Computed values

hybrid DFT (HSE06) run on diamond cubic Si in Fd-3m, Fe on Si's site, charge +1, spin 3/2, about Cs symmetry (remark: not fully relaxed; may be spin-contaminated; not a gapped ground state in this method; sensitive to the k-mesh) finished: N↑ − N↓ summed over all Fe atoms = 3.07 electrons, N↑ − N↓ summed over all Si atoms = -0.07 electrons
PBEsol on HSE06 geometries run on GaN, Fe_Ga-H_i associate, +1 charge state, S = 5/2, near-C3v symmetry finished: N↑ − N↓ summed over all Fe atoms = 3.64 electrons, N↑ − N↓ summed over all Ga atoms = 0.17 electrons, N↑ − N↓ summed over all H atoms = 0.05 electrons, N↑ − N↓ summed over all N atoms = 1.14 electrons
DD-PBE0 on HSE06 geometries run on monoclinic O2Zr in No. 14, Fe_Zr center, spin-5/2 center with charge -1 and roughly C1 symmetry finished: N↑ − N↓ summed over all Fe atoms = 4.27 electrons, N↑ − N↓ summed over all O atoms = 0.69 electrons, N↑ − N↓ summed over all Zr atoms = 0.04 electrons
DD-PBE0 on HSE06 geometries run on monoclinic HfO2, Fe_Hf center, q = -2, S = 2, approximate C1 symmetry finished: N↑ − N↓ summed over all Fe atoms = 3.73 electrons, N↑ − N↓ summed over all Hf atoms = 0.02 electrons, N↑ − N↓ summed over all O atoms = 0.25 electrons
PBEsol on HSE06 geometries run on beta-Ga2O3 in No. 12, Fe_Ga center, charge state +1, S = 2, Ga site with 6 O neighbors at 2.00 Å on average, approximate C1 symmetry (remark: the ground state is unsure) finished: N↑ − N↓ summed over all Fe atoms = 3.20 electrons, N↑ − N↓ summed over all Ga atoms = 0.06 electrons, N↑ − N↓ summed over all O atoms = 0.74 electrons
DD-PBE0 on HSE06 geometries run on Si2N2O in Cmc21, Fe on Si's site, charge -2, spin 2, about C1 symmetry finished: N↑ − N↓ summed over all Fe atoms = 3.65 electrons, N↑ − N↓ summed over all N atoms = 0.19 electrons, N↑ − N↓ summed over all O atoms = 0.10 electrons, N↑ − N↓ summed over all Si atoms = 0.06 electrons
PBEsol on HSE06 geometries run on β-N4Si3, Fe_Si center, net charge -2, S = 2 spin state, roughly Cs-symmetric finished: N↑ − N↓ summed over all Fe atoms = 3.35 electrons, N↑ − N↓ summed over all N atoms = 0.53 electrons, N↑ − N↓ summed over all Si atoms = 0.13 electrons
hybrid DFT (HSE06) run on zinc-blende SiGe in F-43m, interstitial Fe, an ordered alloy, charge 0, spin 1, about Td symmetry finished: N↑ − N↓ summed over all Fe atoms = 2.33 electrons, N↑ − N↓ summed over all Ge atoms = -0.29 electrons, N↑ − N↓ summed over all Si atoms = -0.04 electrons